With r²SCAN, we obtain for HfSrAs2 (space group R-3m) an electronic DOS at the Fermi energy of 0.098 per eV per atom.
With r²SCAN, we obtain for InZnCa4 (space group C2/c) an ε′(633 nm) of -11 and an optical dielectric constant (imaginary part, 633 nm) of 11.
Calculations on GaAgLa4O (space group Cmcm) with r²SCAN yield an interband imaginary permittivity ε″ at 0.5 eV of 45, an interband imaginary permittivity ε″ at 0.75 eV of 45, an interband imaginary permittivity ε″ at 1 eV of 36, an interband imaginary permittivity ε″ at 1.25 eV of 34, an interband imaginary permittivity ε″ at 1.5 eV of 24 and an interband imaginary permittivity ε″ at 2 eV of 16.
Calculations on RbNbBr6 (space group F-43m) with r²SCAN+rVV10 yield a shortest Nb–Br distance of 2.53 Å and a shortest Rb–Br distance of 3.68 Å.
Calculations on Sn3GeO8 (space group Immm) with r²SCAN shifted to the HSE06 gap yield a refractive index extrapolated to infinite wavelength of 1.94, an electronic contribution to the dielectric constant of 3.77, a 589 nm refractive index of 1.98, a birefringence in the long-wavelength limit of 0.081, a Δn(589 nm) of 0.075 and an Abbe value of 32.
Calculations on Rh3Mg2Ge2 (space group R3m) with r²SCAN yield a CIE 1976 lightness of 79, an a* (CIELAB colour) of 0.00, a CIELAB yellow-blue coordinate b* of 10 and a chroma C* of 10.
With r²SCAN+rVV10, we obtain for ThCs2I8 (space group C2/m) a magnitude of C_Q(Th) of 544 MHz and a highest zero-field quadrupole resonance frequency of the Th nuclei of 152 MHz.
Calculations on GaCoFe2N (space group P4/mmm) with r²SCAN yield a 4p orbital population per Ga atom (occupied states) of 2.5, a band center ε_4p − E_F of occupied Ga states of -4.11 eV, a 2p orbital population per N atom (occupied states) of 4.3 and a band center ε_2p − E_F of occupied N states of -7.17 eV.
With r²SCAN+rVV10, we obtain for C28H37N3O9 (space group P1) an electron DOS mass m_de of 8.1 m0, a 300 K effective density of conduction-band states N_C of 5.8e+20 cm⁻³, an E_CB2 − E_CB1 of 0.36 eV, a m_h* of 48 m0, a valence-band density-of-states effective mass of 14 m0 and an effective density of states for holes at T = 300 K of 1.4e+21 cm⁻³.
Calculations on Sn7In4Ba3 (space group C2/m) with r²SCAN yield an avg. Bader vol. (Ba) of 29.2 Å3, an avg. Bader vol. (In) of 28.8 Å3 and an avg. Bader vol. (Sn) of 33.5 Å3.
Calculations on MgPd2Au2 (space group C2/m) with r²SCAN yield a 4d orbital population per Pd atom (occupied states) of 9.5, a band center ε_4d − E_F of occupied Pd states of -2.42 eV, a 5d orbital population per Au atom (occupied states) of 9.8 and a band center ε_5d − E_F of occupied Au states of -4.51 eV.
Calculations on Pd5MgP2 (space group Immm) with r²SCAN yield a heat of formation of -0.53 eV atom⁻¹.
Calculations on C10H8N8Pt (space group C2/c) with r²SCAN+rVV10 yield a hole effective mass along the c axis of 17 m0, a hole effective mass along b of 26 m0 and a hole effective mass along a* of 37 m0.
With r²SCAN+rVV10, we obtain for AgInSiSe4 (space group I-4) a bulk modulus of 34 GPa.
Calculations on Ti2N2S (space group P6_3/mmc) with HSE06 yield a calculated bandgap energy of 0.33 eV.
Calculations on NbAgS4 (space group P1) with r²SCAN yield an electron effective mass m* of 2.20 m0.
With r²SCAN, we obtain for Tm3NdLi4Se8 (space group R-3m) an electron mass m* in the basal (ab) plane of 0.45 m0 and an electron m* (∥ c) of 0.63 m0.
Calculations on FeSeO4 (space group Pnma) with r²SCAN+U yield a conduction-band effective mass along a of 0.45 m0, an electron m* (∥ c) of 0.54 m0 and an electron effective mass m_e* along the b direction of 0.58 m0.
With HSE06, we obtain for Be2FeF6 (space group C2/c) a calculated lowest direct bandgap of 4.19 eV.
Calculations on C16H11ClN2OS2 (space group P-1) with r²SCAN+rVV10 yield a shortest C–H distance of 1.08 Å, a shortest C–O distance of 1.23 Å, a shortest C–N distance of 1.31 Å, a shortest C–C bond length of 1.38 Å, a shortest C–S distance of 1.72 Å and a shortest C–Cl distance of 1.74 Å.
With r²SCAN, we obtain for Ni2SrGeP (space group I4mm) an electronic DOS at the Fermi energy of 0.58 per eV per atom.
Calculations on Ga2Ir7Sr3 (space group R-3m) with r²SCAN yield an ε′(633 nm) of -14 and an optical dielectric constant (imaginary part, 633 nm) of 25.
With r²SCAN, we obtain for GaPtRh (space group Pnma) a 4d orbital population per Rh atom (occupied states) of 8.3, a band center ε_4d − E_F of occupied Rh states of -2.38 eV, a 5d orbital population per Pt atom (occupied states) of 8.9, a band center ε_5d − E_F of occupied Pt states of -3.63 eV, a 4s orbital population per Ga atom (occupied states) of 1.1 and a band center ε_4s − E_F of occupied Ga states of -7.57 eV.
Calculations on La2AuZn (space group Fm-3m) with r²SCAN yield an intensity reflection coefficient at 450 nm of 55 %, an intensity reflection coefficient at 550 nm of 65 %, an intensity reflection coefficient at 633 nm of 57 % and an intensity reflection coefficient at 650 nm of 57 %.